Computed values

- CaLa3Fe (Pm-3m, #221): r2SCAN PDOS(E_F) of calcium 3d orbitals per eV per atom of Ca 0.45, PDOS(E_F) of lanthanum 5d orbitals per eV per atom of La 0.98, PDOS(E_F) of lanthanum 4f orbitals per eV per atom of La 0.10, PDOS(E_F) of iron 3d orbitals per eV per atom of Fe 0.36
- Y5ZrSb6 (C2/m, #12): r²SCAN+rVV10 unscreened Drude ħω_p 3.02 eV, minimum unscreened ħω_p over polarizations 2.90 eV, lowest-energy plasmon 15.29 eV, α_s (opaque sample) 59 %, daylight transmittance of a 10 nm film 32 %, energy width ΔE of the hyperbolic window 0.00 eV
- Sc4Co (I41/amd, #141): r2SCAN PDOS(E_F) of scandium 3d orbitals per eV per atom of Sc 0.95, PDOS(E_F) of cobalt 3d orbitals per eV per atom of Co 0.28
- K2SnCl2F4 (I4/mmm, #139): r2SCAN Pugh ratio (K/G) 3.69, longitudinal speed of sound 3.08 km s⁻¹, transverse elastic wave velocity v_t 1.37 km s⁻¹, mean sound speed 1.55 km s⁻¹, Debye temperature θ_D 162 K, minimum lattice thermal conductivity 0.40 W/(m·K)